Within PBE, MgRuO3 (#62) is found to have a V/N of 10 Å³ per atom.

Li4AuCuSb2 (#160) (biaxially strained by +3% in the (0001) plane) was studied in PBEsol, where its lowest zone-center optical phonon frequency (negative if imaginary) equals 32.93 cm^-1.

Within PBEsol, GaAlO3 (#140) is found to have a V/N of 9 Å³ per atom.

Within HSEsol, Cu2NiSe3 (#187) is found to have a total magnetic moment per atom of 0.3 μB per atom.

B20 CoSi (biaxially strained by +0.5% in the (001) plane) was studied in PBEsol, where its strain energy per atom equals 0.652 meV per atom and its half-trace of the in-plane stress tensor (compression negative) equals 2.150 GPa.

Ba2CuO2Cl (#166) (biaxially strained by -1% in the (0001) plane) was studied in PBEsol, where its static relative permittivity equals 9.

Within GW (G0W0 from PBE), ScInGaN3 (#156) (uniaxial strain ∥ [1-100]: +2.25%) is found to have a computed bandgap of 1.2 eV.

YFe4Al8 (#139) (+1.6% (001) biaxial strain, out-of-plane dimension fixed) was studied in PBEsol, where its mean nearest-neighbour distance equals 2.583 Å, its shortest Al nearest-neighbour distance equals 2.530 Å and its d_max from Al to its first coordination shell equals 3.180 Å.